[HSE06-D3(BJ)//r²SCAN+rVV10] amorphous SiO2 with 4.1 Si-CH3 per nm², etch step (*O)2Si(CH3)2 + HF(g) → (*O)SiF(CH3)2 + *OH (HF breaking the Si-O back bond), at the Si that starts bonded to O at 1.64, O at 1.65, C at 1.84 and C at 1.85 Å, whose 1.65 Å bond breaks, 1.45 nm² cell (remark: r2SCAN+rVV10 missed its lab check on barriers; may include the release of crowding strain; one patch of a glass that a learned potential made; one site of one small amorphous model): activation barrier (from the adsorbed state) = 1.44 eV, transition-state energy (relative to the separated reactants) = 1.04 eV, reverse barrier = 1.28 eV
[r²SCAN+rVV10] Si(111) with one F on each top Si atom, etch step (*Si)SiF3 + HF(g) → *SiH + SiF4(g) (HF breaking the last Si-Si back bond; once the site has reacted with 2 F2), 1.15 nm^2 surface supercell (remark: this method missed its lab check on barriers; a lower path may exist; an adsorbed atom starts beneath the surface): activation barrier (from the adsorbed state) = 1.57 eV, transition-state energy (relative to the separated reactants) = 1.26 eV, reverse barrier (from the adsorbed products) = 3.52 eV, overall barrier (largest rise from any state to a later one, desorption included) = 1.57 eV